Simulation summary

compound & symmetry & system & functional & remark & result \\
\hline
triclinic V$_{4}$Ag$_{2}$O$_{11}$ & P$\bar{1}$, No. 2 & Zr$_{V}$ center (site 2 of 2), sublattice concentration 1/8 & HSE06 & - & ⟨d$_{NN}$⟩ (dopant site, 4-fold coordination) 2.031 Å \\
orthorhombic CdCa$_{2}$AsSb & Cmc2$_{1}$, No. 36 & Bi$_{Cd}$ center, sublattice concentration 1/6 & r2SCAN & doubtful: the result may have an error that comes from the set-up or the analysis & ⟨d$_{NN}$⟩ (dopant site, 4-fold coordination) 3.034 Å \\
AgInTe2 & I-42d & As substituting for Te, 1 in 16 & r2SCAN & - & ⟨d$_{NN}$⟩ (dopant site, 4-fold coordination) 2.579 Å; relative change in mean atomic volume -1.705 % \\
thortveitite (Sc2Si2O7) & C2/m & In substituting for Si, 1 in 8 & r2SCAN & - & ⟨d$_{NN}$⟩ (dopant site, 4-fold coordination) 2.049 Å; relative change in mean atomic volume 3.008 % \\
ilmenite-type TiMgO$_{3}$ & - & Ge$_{O}$ center, sublattice concentration 1/24 & HSE06 & doubtful: the cells may differ in a second way, such as a distortion that only some of them made, so their differences needn't come from the stated change & ⟨d$_{NN}$⟩ (dopant site, 4-fold coordination) 2.338 Å \\
Ni$_{2}$SiO$_{4}$ spinel & - & Re$_{Si}$ center, sublattice concentration 1/8 & r2SCAN & doubtful: two programs disagree under PBEsol & ⟨d$_{NN}$⟩ (dopant site, 4-fold coordination) 1.873 Å \\
SiO2 & C2/m & Ag substituting for Si (site 2 of 3), 1 in 12 & r2SCAN & - & ⟨d$_{NN}$⟩ (dopant site, 4-fold coordination) 1.956 Å; relative change in mean atomic volume -0.488 % \\
GaAl3N2P2 & P3m1 & B substituting for Ga, 1 in 4 & r2SCAN & doubtful: a label or description may not fit the structure that was computed & ⟨d$_{NN}$⟩ (dopant site, 4-fold coordination) 1.779 Å \\